First-principles data

compound  space group  case  functional  remark  magnetic moment [Bohr magnetons per atom]
orthorhombic TaTi₂VO₈  Pmmm  in the unit cell of TaTi₂NbO₈  r²SCAN  -  0.2
tetragonal MnFeNi₂  I-4m2  (001) plane strained biaxially by +1.2%  PBE  not the ground state  1.8
monoclinic Co₂Mn₅VO₁₂  C2/m  -  PBE+U  -  1.3
monoclinic HfVO₄  Pc  (001) plane strained biaxially by -1%  r²SCAN  -  0.2